Simulation summary

Crystal & Space group & Case & Method & Remark & Result \\
\hline
As dangling bond (backed by one Al, one Ga and one In) with added F near the interface of Al2O3 on As-terminated In0.5Ga0.5As(001) & - & in In0.5Ga0.5As, 0.8 Å from the lower As-terminated In0.5Ga0.5As(001)/Al2O3 interface (no. 2) & DFT-HSE06 & one site in one model & integrated spin density in charge state 0 0.00 Bohr magnetons; shortest bond length of the F atom, to As, charge state 0 1.813 angstrom; IAO atomic charge of F for the defect in charge state 0 -0.51 e \\
TiO2(001) (anatase, hydroxylated, terminal OH at 4.7 nm⁻²) & - & surface Ti atom (bonded to 5 O, and to O of the adsorbate; 1.5 Å below the adsorbate-free surface's top heavy atom) beside the adsorbed product of the step O-H* + MoO2Cl2 → O-MoO2Cl* + HCl, coverage 0.78 × 10¹⁴ cm⁻² & PBEsol ΔSCF on r²SCAN+rVV10 geometries & its lab check passed, but had no case like this; the real surface's full reconstruction is left out; its calibration, in a metal, may not carry over; the product may have lower forms; less sure for a transition metal in a compound & Ti 2p3/2 BE (vs. E_vac of the adsorbate-free surface, one-point calibration to experiment) 462.91 eV \\
SiMe3Cl adsorbed on a free monolayer of WS2 & - & 0.72 intact molecules per nm² & ωB97M-V//r²SCAN+rVV10 & not checked against measurements & E_ads (negative for stable adsorption) -0.46 eV \\
gadolinium-doped wurtzite AlN (41.7% of cation sites) & - & fully relaxed, single Al28Gd20N48 SQS & r²SCAN+rVV10 & not checked against measurements & unit-cell parameter a 3.418 angstrom; unit-cell edge c 5.295 angstrom \\
the aqueous cleavage of the Si-F bond of Si(SiH3)3-F (a cluster model of silicon after a halogen's etch) by acid hydrolysis with H3O⁺ & - & 3 further explicit waters, etchant at 1 mol/L, direct path with no adduct & ωB97M-V/C-PCM//B3LYP-D4 & this method missed its lab check; no saddle was found, so a constrained structure stands in for it; a structure keeps a stray imaginary mode; probably too high, as the hydronium must stay beside the bond & relative Gibbs energy of the TS at 25 °C (Si-O formation, Si-F cleavage and 2 H transfers, separated reactants = 0) 106.8 kJ mol⁻¹ \\
model native oxide of W: a-WO3, 4.1 OH nm⁻² & - & reaction O-H* + MoO2Br2 → O-MoO2Br* + HBr, in-plane cell area 1.46 nm², pressure of the gas 10 Pa & transition-state theory on rev-vdW-DF2//r²SCAN+rVV10 & this method missed its lab check on sticking probabilities; one patch of a glass that a learned potential made & activation energy for reaction out of the adsorbed state from the Arrhenius equation at 250 °C 0.49 eV; log10 of the first-order rate constant for reaction of the adsorbed species, in s⁻¹, at 250 °C 7.4; log kb (base 10, backward reaction, s⁻¹) at 250 °C 10.1; log10 γ (γ = reaction probability per collision) at 250 °C -5.3 \\
amorphous multicomponent oxide with In, Ga and Zn cations in a mole ratio of 10:1:1 & - & O atom (bonded to 3 In; 2.87 Å from the defect) at an O vacancy holding one H (charge +1; as H on metal; the missing O was bonded to 3 In; nearest metals In at 1.8 Å, In at 2.2 Å, In at 2.3 Å, In at 3.2 Å and In at 3.6 Å) & DFT-r2SCAN & not checked against measurements; a learned potential made the glass; without the cell's charged background, about 0.2 eV higher per unit of positive charge; with the core hole its sign may differ & initial-state chemical shift of the O 1s binding energy from its mean in the defect-free film 0.37 eV; O 1s BE shift (initial state only, same atom, defective minus pristine) 0.12 eV \\
substrate-free HfO2 film with a thickness of 6 cation layers, cut parallel to the (001) plane of the polar Pca21 crystal & - & polar axis c, 1×2 cell, with 2 × (OH⁻ added on the positive face and H⁺ added on the negative face), doped with 1 N for O and 1 F for O per 52 Å² cell, dopants in the outermost cation layer at the polarization's positive face & r²SCAN on r²SCAN+rVV10 geometries & not checked against measurements; includes a lasting rearrangement of the host; sensitive to the arrangement of H & doping-induced change in the vacuum level difference (positive polar surface minus negative polar surface) -0.24 eV \\
gaseous SnClBr & - & name: bromochlorotin & ωB97M-V//ωB97X-D3(BJ) & - & Br 4p contribution to the orbital from which the electron is removed in vertical ionisation 36 %; Sn 5s contribution to the orbital from which the electron is removed in vertical ionisation 25 %; Cl 3p contribution to the orbital from which the electron is removed in vertical ionisation 20 %; Sn 5p contribution to the orbital from which the electron is removed in vertical ionisation 17 %; root-mean-square (RMS) radius of the orbital from which the electron is removed in vertical ionization 2.2 angstrom \\
SiMe3Cl adsorbed on amorphous InGaZnO4 with 6.9 OH per nm² & - & coverage 0.86 per nm², intact & HSE06-D3//r²SCAN+rVV10 & not checked against measurements; partly dissociated, with a bond stretched by over 18%; one small patch, and a learned potential made the glass; the surface is metastable, as it has a lower form; at best metastable, as a reacted form is lower in r2SCAN+rVV10 & E_ads (negative for stable adsorption) -0.84 eV \\
otherwise H-covered Si (001)-2×1 surface with −3.0% in-plane lattice strain & - & reaction Cl* + H* → HCl(g) (recombinative desorption; both atoms leave one Si atom) with both atoms from the first of two neighbouring top atoms that aren't dimerised (SiH-Cl and SiH-H), 2.22 nm² slab cell & ωB97M-V//r²SCAN+rVV10 & not checked against measurements & E_rxn to fully separated products 2.45 eV; reaction energy to the adsorbed products, before desorption 2.24 eV; E_des of the gaseous product 0.21 eV \\
Zr3Al2 & P42/mnm, No. 136 & geometry optimized at the r²SCAN level & r²SCAN + Boltzmann transport with a constant mean free path & this method missed its lab check; so anisotropic that a polycrystal's value can lie far from the mean & 295 K Hall concentration (unsigned, from the mean Hall coefficient) 2.88 ×10²² cm⁻³; Hall mobility per nm of mean free path at 295 K 1.29 cm²/Vs \\